DFT results

crystal, space group, case, method, remark, CBM effective mass [m0], experimental value
Ta3VO10, Pm, -, PBE, doubtful, 2.86, -
YNbO4, P2_1/c, -1% (100) biaxial strain, PBEsol, doubtful, 0.65, -
GeBi2Sb2Te7, P3m1, -2.4% biaxial strain in the (0001) plane, optB88-vdW, doubtful, 0.14, -
MoSeTe, P-6m2, -, LDA, doubtful, 0.45, -
ordered Mg0.25Cd0.5Zn0.25Te, Pm, at 1.5 GPa, r2SCAN, -, 0.13, -
ScPb2TaO6, Amm2, -, r2SCAN, doubtful, 0.83, -
Bi2ScAlO6, P4/mmm, -, PBE, -, 0.17, -
LiAuRe2O8, I-4, -, PBEsol, -, 0.72, -
As3N5, Imm2, "under biaxial strain of +2.4% in the (100) plane, other dimensions fixed", PBEsol+D3(BJ), -, 0.29, -
Al3PAsSb, Cm, -, PBE, -, 0.34, -
chalcopyrite AgInS2, I-42d, -, r2SCAN, -, 0.13, -
cubic Cs3AlF6, Fm-3m, -, PBE, -, 0.44, -
ordered ZnGa0.5Al1.5O4, Cm, -, vdW-DF-C09, -, 0.29, -
ThZr2O6, P-31m, -, r2SCAN, doubtful, 2.16, -
ZrGeO4, P-4m2, -, AM05, -, 0.26, -
ordered Ge0.5Si0.5O2, Cc, -1% (100) biaxial strain, r2SCAN, -, 0.51, -
ordered SrHf0.5Ti0.5O3, P4/mmm, -, r2SCAN, doubtful, 0.71, -
ordered Zn0.5Cd0.5Se0.5Te0.5, Pmm2, +2% strain applied along the [010] axis, PBEsol, -, 0.06, -
Ga3AlP3As, R3m, -4.5% biaxial strain in the (11-20) plane, PW91, -, 0.35, -
Pb2BiTaO6, Fm-3m, -, PBE, -, 0.33, -
β-CsSnI3, -, -, PBEsol, -, 0.12, -
Mg5ZnO6, P2/m, -, PBE, -, 0.32, -
Ba2ZrSnO6, Fm-3m, +1.5% strain applied along the [111] axis, RPBE, -, 0.45, -
TiO2, P6222, -, PBEsol, -, 1.15, "TiO2 (anatase, I41/amd): electron mass 1 m_e (single crystal)"
cinnabar (HgS), -, -2% (0001) biaxial strain, LDA, -, 0.70, "unstrained HgS (zinc blende, F-43m): electron mass 0.05 m_e"
Ge4SSe3, P21, -, rev-vdW-DF2, -, 0.24, -
Al2NP, P-6m2, -, LDA, -, 0.17, -
Zn2Cd4SeTe5, Pmm2, "under biaxial strain of +2.4% in the (010) plane, other dimensions fixed", r2SCAN, -, 0.09, -
NaPAsI, P4mm, -, PBEsol+SOC, -, 0.26, -
AuCuHgI4, P222, at the lattice parameters of AgCuHgI4, PBE, -, 0.15, -
ordered SnS1.25Se0.75, Cm, -1% (001) biaxial strain, PBEsol, -, 0.36, -
ordered Ga0.625Al0.375N, P3m1, -, r2SCAN, -, 0.23, -